Calculated properties

formula & space group & case & method & remark & result & measured \\
\hline
Cd$_{5}$SSe$_{4}$ & I4/mmm & - & SCAN & - & density of states N(E) averaged over approximately E$_{F}$ ± 0.2 eV 0.174 states/eV per atom & - \\
elemental silicon-III & - & at 2 GPa & DFT (PBEsol) & doubtful: two programs disagree under PBEsol & linear CTE α$_{avg}$ (300 K) -2.337 ×10⁻⁶ K⁻¹ & Si (Fd-3m) at ambient pressure: linear thermal expansion coefficient = 2.6 10⁻⁶/K (substrate) \\